Simulation summary

Q: What does r2SCAN give for Nb2C (P-3m1)?
A: The resistivity at 300 K is 23 μΩ cm.
Experiment gives Nb2C (hcp, P63/mmc) a resistivity of 65 μΩ cm (298 K).

Q: What does PBEsol give for C2 Hf1 Nb1 (P3̄m1)?
A: The resistivity at 300 K is 70 μΩ cm.

Task: estimate the r2SCAN result for gamma-MoC (P-6m2) (at 10 GPa).
Answer: resistivity at 300 K 7 μΩ cm
Experimentally, MoC (hexagonal) at ambient pressure has a resistivity of 50 μΩ cm.

Task: estimate the PBEsol result for Ag2 Pt1 (P3̄m1) (constrained to the PtCu₂ lattice).
Answer: resistivity at 300 K 1 μΩ cm